compound  symmetry  system  functional  remark  result
Mg₂ScZrAu₂Ag₂  P4̄m2, No. 115  -  HSE06  -  calculated band-gap energy 0.00 eV
NiSnO₃ (nickel stannate)  R3̄, No. 148  ε_[112̄0] = -2.25%, uniaxial  PET-OMat-S (machine-learned potential)  without LO-TO splitting  maximum zone-center phonon frequency (no LO-TO splitting) 606 cm-1
Cu₂IrAg  P4/mmm, No. 123  -  MS-B86bl  -  mean atomic volume 13.3 Å³ per atom
ordered In₀.₂₅Al₀.₇₅N  R3m, No. 160  -  PBEsol  without LO-TO splitting  maximum zone-center phonon frequency (no LO-TO splitting) 819 cm-1
ordered Si₀.₅Sn₀.₅  P6̄m2, No. 187  at 1 GPa  PBEsol  -  mean atomic volume 26.4 Å³ per atom
MgAg₂In  Fm3̄m, No. 225  -  PBEsol  -  total EPC strength λ 0.324; electronic mean free path at room temperature 21.52 nm
Ag₂InGaTe₄  I4̄2m, No. 121  -  PBEsol  -  heat of formation -0.21 eV atom⁻¹
MnGa  P2₁3, No. 198  at 15 GPa  HSE06  -  lowest zone-centre optic mode frequency (negative when imaginary) 29.79 cm-1